Calculated properties

Crystal & Symmetry & Functional & Isotropic shear modulus μ (Hill approximation) [GPa] & Young's modulus (Voigt–Reuss–Hill average) [GPa] & Second-order elastic constant C11 [GPa] & Second-order elastic constant C12 [GPa] & Second-order elastic constant C13 [GPa] & Second-order elastic constant C33 [GPa] \\
\hline
rhombohedral SnPb₃Se₂Te₂ & #160 & PET-MAD-S 1.6 (machine-learned potential) & 21.45 & 55.11 & 69.88 & 24.16 & 34.19 & 59.35 \\
trigonal Ni₄NbTa & #164 & PET-OMat-S (machine-learned potential) & 77.78 & 207.5 & 323.0 & 151.1 & 148.2 & 334.1 \\
rhombohedral Sn₃PdAu₃ & #148 & PET-OMat-S (machine-learned potential) & 7.92 & 22.71 & 81.13 & 68.61 & 33.84 & 87.67 \\
trigonal SnY₃Mg₂ & #164 & PET-OMat-S (machine-learned potential) & 21.63 & 56.27 & 94.41 & 30.93 & 17.19 & 104.3 \\